DFT results

Crystal & Symmetry & System & Functional & Result \\
\hline
RhAl & Pm-3m & chromium replacing rhodium & r²SCAN & net Bader charge of chromium 0.10 e; μ(Cr) 2.93 μB; V$_{rel}$ 2.1 Å3; closest Cr-Al contact 2.62 angstrom; closest Cr-Rh contact 2.94 angstrom \\
ZrC & Fm-3m & chromium interstitial defect & r²SCAN & net Bader charge of chromium 0.93 e; μ(Cr) 0 μB; V$_{rel}$ 19.6 Å3; closest Cr-C contact 1.90 angstrom; closest Cr-Zr contact 2.42 angstrom \\
TiN & Fm-3m & chromium replacing titanium & r²SCAN & net Bader charge of chromium 1.55 e; μ(Cr) 2.32 μB; closest Cr-N contact 2.09 angstrom \\
Ta2C & P-3m1 & Cr migration by the vacancy mechanism, on Ta's site, paired with a vacancy of Ta & r²SCAN & Bader charge on Cr at the saddle point 0.63 e; m_Cr at the TS 1.65 μB; relaxation volume ΔV$_{rel}$ at the transition state -4.2 Å3; closest Cr-C contact in the saddle-point configuration 2.03 angstrom; closest Cr-Ta contact in the saddle-point configuration 2.49 angstrom \\
Ta$_{5}$N$_{6}$ & P6$_{3}$/mcm & chromium interstitial defect & r²SCAN & net Bader charge of chromium 1.50 e; μ(Cr) 2.77 μB; V$_{rel}$ 4.2 Å3; closest Cr-N contact 2.11 angstrom \\
Cu & Fm-3m & cleavage through a sheet of Cr on Cu sites in the (100) plane, 3.92 Cr per nm² or 1 per 4 primitive cells of the plane, neutral cell, cut between atomic planes 1.79 Å apart, with Cr on the relaxed surface after cleaving & r²SCAN & net Bader charge of chromium 0.64 e; closest Cr-Cu contact 2.545 angstrom; height of chromium relative to the outermost substrate atom 0.26 angstrom; μ(Cr) 3.56 μB \\